Calculated properties

With DFT-r2SCAN, we obtain for triple perovskite NaBa3Ir2O9 (P63/mmc, no. 194) a mass per unit volume of 7.38 g/cc, a formation energy with respect to competing phases of -36 meV atom⁻¹ and an atomisation energy per atom of 5.10 eV atom⁻¹. With r²SCAN+rVV10, we obtain for SnSb3 (R3m) a mass per unit volume of 6.79 g/cc, a formation energy with respect to competing phases of 29 meV atom⁻¹, an atomisation energy per atom of 2.94 eV atom⁻¹ and an electronic DOS g(EF) of 0.47 per eV per atom. Calculations on trigonal CuNb10N12 (P-31m, no. 162) with DFT-r2SCAN yield a mass per unit volume of 7.76 g/cc, an atomisation energy per atom of 6.60 eV atom⁻¹ and an electronic DOS g(EF) of 0.412 per eV per atom. With DFT-r2SCAN, we obtain for Zn2GeSe4 (I-4) a mass per unit volume of 5.15 g/cc, a formation energy with respect to competing phases of 16 meV atom⁻¹ and an atomisation energy per atom of 3.02 eV atom⁻¹. With DFT-r2SCAN, we obtain for Hf3FeN (Cmcm) a mass per unit volume of 12.88 g/cc, a formation energy with respect to competing phases of 32 meV atom⁻¹, an atomisation energy per atom of 6.58 eV atom⁻¹ and an electronic DOS g(EF) of 0.57 per eV per atom. With DFT-r2SCAN, we obtain for monoclinic Ti4Ta2C5 (C2/m, no. 12) a mass per unit volume of 8.09 g/cc, a formation energy with respect to competing phases of -24 meV atom⁻¹, an atomisation energy per atom of 7.55 eV atom⁻¹ and an electronic DOS g(EF) of 0.32 per eV per atom. With DFT-r2SCAN, we obtain for tetragonal Cu2InBS4 (I-4, no. 82) a mass per unit volume of 4.53 g/cc, a formation energy with respect to competing phases of 27 meV atom⁻¹ and an atomisation energy per atom of 4.03 eV atom⁻¹. With DFT-r2SCAN, we obtain for orthorhombic TaB (Cmcm, no. 63) a mass per unit volume of 14.18 g/cc, an atomisation energy per atom of 7.96 eV atom⁻¹ and an electronic DOS g(EF) of 0.204 per eV per atom. In experiments on it, the density is 14.28 g/cm³. Calculations on Ga3AlN4 (Pm) with DFT-r2SCAN yield a mass per unit volume of 5.44 g/cc, a formation energy with respect to competing phases of 4 meV atom⁻¹ and an atomisation energy per atom of 4.78 eV atom⁻¹. With DFT-r2SCAN, we obtain for cubic Ti2MoHg (Fm-3m, no. 225) a mass per unit volume of 9.69 g/cc, a formation energy with respect to competing phases of 130 meV atom⁻¹, an atomisation energy per atom of 3.92 eV atom⁻¹ and an electronic DOS g(EF) of 0.82 per eV per atom. Calculations on Hg4Te3S (P-4m2) with r²SCAN+rVV10 yield a mass per unit volume of 7.82 g/cc, a formation energy with respect to competing phases of 30 meV atom⁻¹, an atomisation energy per atom of 1.85 eV atom⁻¹ and an electronic DOS g(EF) of 0.01 per eV per atom. Calculations on MoSi2-type Au2Al (I4/mmm) with DFT-r2SCAN yield a mass per unit volume of 14.22 g/cc, a formation energy with respect to competing phases of 18 meV atom⁻¹, an atomisation energy per atom of 3.79 eV atom⁻¹ and an electronic DOS g(EF) of 0.22 per eV per atom. Calculations on Ta5Mo4Fe (R-3m) with DFT-r2SCAN yield a mass per unit volume of 13.78 g/cc, a formation energy with respect to competing phases of 34 meV atom⁻¹, an atomisation energy per atom of 6.84 eV atom⁻¹ and an electronic DOS g(EF) of 0.55 per eV per atom. Calculations on tetragonal Cu23Al8Cl (P4/mmm, no. 123) (spin-restricted) with DFT-r2SCAN yield a mass per unit volume of 7.18 g/cc, an atomisation energy per atom of 3.85 eV atom⁻¹ and an electronic DOS g(EF) of 0.251 per eV per atom. Calculations on monoclinic Be8SnSi8Sb15 (C2, no. 5) with DFT-PBEsol yield a mass per unit volume of 4.83 g/cc, a formation energy with respect to competing phases of 112 meV atom⁻¹ and an electronic DOS g(EF) of 0.14 per eV per atom. Calculations on triclinic CrTe7S7O29(SO3) (P1, no. 1) with DFT-r2SCAN yield a mass per unit volume of 3.97 g/cc, a formation energy with respect to competing phases of 136 meV atom⁻¹ and an atomisation energy per atom of 3.90 eV atom⁻¹. Calculations on orthorhombic In2Te (Fmmm, no. 69) with DFT-r2SCAN yield a mass per unit volume of 6.65 g/cc, a formation energy with respect to competing phases of 98 meV atom⁻¹, an atomisation energy per atom of 2.58 eV atom⁻¹ and an electronic DOS g(EF) of 0.37 per eV per atom. When In2Te (phase not stated) is measured, the density is 6.47 g/cm³. Calculations on orthorhombic Si2Se (Cmcm, no. 63) with DFT-r2SCAN yield a mass per unit volume of 3.17 g/cc, a formation energy with respect to competing phases of 58 meV atom⁻¹ and an atomisation energy per atom of 4.16 eV atom⁻¹. Calculations on orthorhombic LaMg5Ni2 (Immm, no. 71) with DFT-r2SCAN yield a mass per unit volume of 3.79 g/cc, a formation energy with respect to competing phases of 39 meV atom⁻¹, an atomisation energy per atom of 2.84 eV atom⁻¹ and an electronic DOS g(EF) of 0.63 per eV per atom. Calculations on CsCl-type SrCd with DFT-r2SCAN yield a mass per unit volume of 5.03 g/cc, a formation energy with respect to competing phases of -15 meV atom⁻¹, an atomisation energy per atom of 1.77 eV atom⁻¹ and an electronic DOS g(EF) of 0.69 per eV per atom. With DFT-r2SCAN, we obtain for tetragonal BeCdGe2As4 (I-4, no. 82) a mass per unit volume of 5.24 g/cc, a formation energy with respect to competing phases of 39 meV atom⁻¹ and an atomisation energy per atom of 3.17 eV atom⁻¹. With DFT-r2SCAN, we obtain for orthorhombic Sc2Cd3Si (Pmc21, no. 26) a mass per unit volume of 6.10 g/cc, a formation energy with respect to competing phases of 161 meV atom⁻¹, an atomisation energy per atom of 2.95 eV atom⁻¹ and an electronic DOS g(EF) of 0.23 per eV per atom. With DFT-r2SCAN, we obtain for monoclinic WO3 (P21/c, no. 14) a mass per unit volume of 7.25 g/cc, a formation energy with respect to competing phases of -60 meV atom⁻¹ and an atomisation energy per atom of 6.42 eV atom⁻¹. As measured, WO3 (triclinic, P-1) has a density of 7.16 g/cm³ and a cohesive energy of 6.3084 eV per atom (0 K). With DFT-r2SCAN, we obtain for orthorhombic CsVO3 (Pbcm, no. 57) a mass per unit volume of 3.97 g/cc, a formation energy with respect to competing phases of -24 meV atom⁻¹ and an atomisation energy per atom of 5.32 eV atom⁻¹.